{"formula": "Ge3SeS2", "sg": "P21/m", "xc": "r²SCAN+rVV10 and r²SCAN", "average LO phonon energy [meV]": 29}
{"formula": "SrInAlTe4", "sg": "#125", "case": "at 300 K", "xc": "r²SCAN+rVV10", "100 × F_cubic/F_harmonic at classical thermal displacements": 19, "percentage of the inverse lifetime of heat-carrying phonons due to four-phonon collisions": 8, "percentage contribution of tunneling to thermal conductivity": 4}
{"formula": "Mg5CdO6", "sg": "#12", "xc": "DFT-r2SCAN", "theoretical lowest direct bandgap [eV]": 4.08}
{"formula": "WMo3Se4S4", "sg": "#156", "case": "at 300 K", "xc": "r²SCAN+rVV10", "upper cut-off frequency enclosing 50% of the integrated spectral thermal conductivity κ(ω) [cm^-1]": 90, "upper cut-off frequency enclosing 90% of the integrated spectral thermal conductivity κ(ω) [cm^-1]": 151}